DFT results

Ga2 La1 [P6/mmm]; r2SCAN; wavenumber of the most intense Raman band: 247 cm⁻¹
Cs1 S4 Si1 Tm1 [P2₁2₁2₁]; r²SCAN+rVV10 and r²SCAN; wavenumber of the most intense Raman band: 409 cm⁻¹; percentage contribution of the strongest mode to the total integrated Raman intensity: 40; scattering efficiency of the strongest Raman-active phonon: 350 ×10⁻⁹ per cm per sr; total Raman scattering efficiency S: 860 ×10⁻⁹ per cm per sr; isotropic average of the electronic dielectric tensor: 4.33
ordered Cd₀.₅Zn₀.₅Te [Cm]; r²SCAN+rVV10 and r²SCAN; wavenumber of the most intense Raman band: 59 cm⁻¹; percentage contribution of the strongest mode to the total integrated Raman intensity: 29; scattering efficiency of the strongest Raman-active phonon: 120 ×10⁻⁹ per cm per sr; total Raman scattering efficiency S: 420 ×10⁻⁹ per cm per sr; isotropic average of the electronic dielectric tensor: 7.71
Zn(IO₃)₂ (zinc iodate) [P2₁]; r2SCAN; wavenumber of the most intense Raman band: 768 cm⁻¹; percentage contribution of the strongest mode to the total integrated Raman intensity: 28; scattering efficiency of the strongest Raman-active phonon: 870 ×10⁻⁹ per cm per sr; total Raman scattering efficiency S: 3100 ×10⁻⁹ per cm per sr; isotropic average of the electronic dielectric tensor: 3.88